{"compound": "Na2HfTeO6", "space_group": "P-31c, No. 163", "method": "r²SCAN", "magnetization M [μ_B/atom]": 0.00}
{"compound": "Rb4Sn2Te7", "space_group": "C2/c, No. 15", "method": "r²SCAN+rVV10", "computed band gap [eV]": 1.42}